CuMg2GeSe4 (I-42m) was studied in r2SCAN+rVV10, where its average Bader charge of Cu equals 0.43 e, its average Bader charge of Mg equals 1.64 e, its average Bader charge of Ge equals 0.80 e and its average Bader charge of Se equals -1.13 e.

Within r2SCAN+rVV10, CaMgCdCl6 (P-31c) is found to have an average Bader charge of Ca of 1.62 e, an average Bader charge of Mg of 1.74 e, an average Bader charge of Cd of 1.24 e and an average Bader charge of Cl of -0.77 e.